Computed values

With PBEsol Born charges, we obtain for the cell's unreacted Si-H bonds (7, held in place) around the step Si-H* + HfCl4 → Si-HfCl3* + HCl on H-passivated Si(100)-2×1 surface made up of H–Si–Si–H dimers (supercell cross-section 1.2 nm²) (remark: not checked against measurements; rough, from few k-points) a summed infrared intensity of their stretches (before the step, field normal to the surface) of 95 km/mol.

Calculations on layered hexagonal (held flat) GaN with Zn on 12.5% of the cation sites and Si on 12.5% of the cation sites (stress-free, one quasi-random Ga36Zn6Si6N48 cell) with r2SCAN+rVV10 (remark: not checked against measurements) yield a lattice constant a of 3.286 Å and a lattice constant c of 4.634 Å.

Calculations on the reaction Me-amd* + HCOOH* → HMe-amd* + HCOO* on Ru(10-11) (HMe-amd: N,N'-dimethylacetamidine, Me-amd: N,N'-dimethylacetamidinate) with rev-vdW-DF2 (remark: this method missed its lab check) yield an activation barrier from the separately adsorbed reactants of 0.56 eV.

Calculations on a C-on-Si substitution complexed with an interstitial Cu atom in alpha-quartz silica (charge +2, spin 1/2, about C1 symmetry, nucleus: O with 2 Si at 1.65 to 1.68 Å and 1 Cu at 2.14 Å, 2.14 Å from the atom with the most spin) with DD-PBE0 on HSE06 geometries yield an isotropic ¹⁷O hyperfine coupling a of -36.2 MHz, an axial ¹⁷O hyperfine coupling b (A∥ = a + 2b) of -8.88 MHz, a quadrupole coupling eQVzz/h of ¹⁷O of 4.39 MHz and a net spin on the atom (in its Voronoi cell) of 0.043 electrons.

Calculations on atomic H on the Al/Rh-terminated RhAl(110) surface (1.3 H atoms/nm², most stable site) with rev-vdW-DF2 (remark: this method missed its lab check on pure metals) yield an adsorption energy (H taken from gaseous ½ H2, negative if exothermic) of -0.46 eV.

With RPBE//rev-vdW-DF2, we obtain for the surface reaction CuI(ads) → Cu(ads) + I(ads) on Cu(111) (remark: this method puts whole depositions too far uphill) a reaction energy (each species adsorbed separately) of 0.04 eV.

With rev-vdW-DF2 on r2SCAN+rVV10 geometries, we obtain for one Fe atom on unsupported monolayer h-BN with a hole formed by removing one N and its three neighbours, its 6 rim atoms replaced with O (remark: the same calculation in r2SCAN+rVV10 missed its lab check) a binding energy (at its deepest site, against the free atom, positive if bound) of 0.45 eV, an energy relative to the free atom (at the transition state for passing through) of 0.14 eV, an energy relative to an adatom on the pristine sheet (at its deepest site) of -0.16 eV and an energy relative to an adatom on the pristine sheet (at the transition state for passing through) of 0.44 eV.

Calculations on a C atom (in C8H10O2Ru; bonded to 3 H and C; one of 2 alike) of the adsorbed product of the step Ru(dmbd)(CO)3 → Ru(dmbd)(CO)2* + CO* (dmbd = 2,3-dimethylbutadiene) on bare Pt(111) (coverage 0.94 per nm²) with r2SCAN+rVV10 (remark: the program warned about the relaxation's electronic state; the product may have lower forms) yield a shortest bond length C-H of 1.09 Å, a longest bond length C-H of 1.10 Å, a bond length C-C of 1.49 Å and a height above the adsorbate-free surface's top heavy atom of 3.3 Å.

Calculations on (Ca, Hf)-codoped w-GaN with Ca on 25% and Hf on 25% of cation sites (cell and ions relaxed to zero stress, one Ga24Ca12Hf12N48 SQS cell, single ferroelectric domain) with LDA (remark: not checked against measurements) yield an elastic constant C11 of 220 GPa, an elastic constant C12 of 130 GPa, an elastic constant C13 of 116 GPa, an elastic constant C33 of 155 GPa and an elastic constant C44 of 62 GPa.

Calculations on the hydrolysis of the Si-Si bond in SiH2(OH)-SiH(SiH3)2 (a cluster model of silicon) in aqueous solution (direct mechanism in pure water, no adduct, 3 extra explicit H2O) with ωB97M-V/SMD//B3LYP-D4 (remark: this method missed its lab check) yield an electronic energy of the reactant complex relative to the separated reactants of -34.5 kJ/mol, an electronic energy of the first transition state relative to the separated reactants (Si-O forms, Si-Si breaks and H transfer) of 30.1 kJ/mol, an electronic energy of the intermediate relative to the separated reactants (with the bond broken and a new group on the center) of 9.1 kJ/mol, an electronic energy of the second transition state relative to the separated reactants (H transfer) of 18.5 kJ/mol and an electronic energy of the product complex relative to the separated reactants of -122.4 kJ/mol.

Calculations on an isolated neutral Sr–Au atom pair (lowest potential curve found, separated-atom asymptote set to zero) with scalar-relativistic ωB97M-V (remark: not checked against measurements) yield an interaction energy (0.8 Å apart) of 662.9 eV, an interaction energy (0.9 Å apart) of 404.5 eV, an interaction energy (1 Å apart) of 250.7 eV, an interaction energy (1.1 Å apart) of 158.3 eV, an interaction energy (1.2 Å apart) of 101.6 eV and an interaction energy (1.3 Å apart) of 65.88 eV.

With PBE0-D3(BJ)//ωB97X-D3(BJ), we obtain for the gas-phase dissociation GaMe(NMe2) → Ga(NMe2) + CH3 (remark: not checked against measurements) a bond dissociation energy at 0 K of 1.14 eV.